La₂RuMnO₆ (space group Fm3̄m) was studied in HSE06, where its magnetic moment equals 0.33 μB per atom.
In₃Al₄P₅As₂ (space group Cm) ([001]–[010] shear strain: +2.4%) was studied in PBE, where its electron effective mass equals 0.11 electron masses.
ZnSiPSb (space group R3m) was studied in PBEsol+D3(BJ), where its density of states at the Fermi level equals 0.533 states/eV per atom and its mean Fermi velocity equals 4.587 10⁵ m/s.
Ge5Si9 (space group C2) was studied in PBE, where its shortest distance from Si to its first shell of neighbours equals 2.374 Å and its longest distance from Si to its first shell of neighbours equals 2.434 Å.
Within PBEsol0, CuAg₂TeS₃I (space group Cm) is found to have a computed smallest direct gap of 2.042 eV.
Within PBE+D3(BJ), InGaO₃ (space group R32) (biaxial ε∥ = -2.25%, (0001) plane) (remark: doubtful) is found to have a hole mass (harmonic mean over directions) of 2.251 m_e.
Pb₃HfTi₂O₉ (space group P4/mmm) was studied in PBE+U, where its electron effective mass equals 0.97 electron masses.
Within LDA, α-quartz SiO2 (space group P3221) (+1.6% biaxial strain in the (0001) plane, other dimensions held) is found to have an energy relative to the unstrained cell of 1.285 meV/atom and a mean in-plane stress, positive in tension of 1.314 GPa.
YInGa4Al2N8 (space group Pm) (+1.2% uniaxial strain along [100]) was studied in PET-MAD-S 1.6 (machine-learned potential), where its energy relative to the unstrained cell equals 1.218 meV/atom and its uniaxial stress, positive in tension equals 2.675 GPa.
Within HSE06, In₂PI (space group P6̄m2) is found to have a computed smallest direct gap of 1.273 eV.
NiZnAl₂ (space group P2₁/m) (biaxial ε∥ = +2%, (010) plane) was studied in PBE, where its volume equals 14.6 Å³ per atom.
alpha-Si₃N₄ (biaxial ε∥ = +0.5%, (112̄0) plane) was studied in r²SCAN, where its hole mass (harmonic mean over directions) equals 1.414 m_e.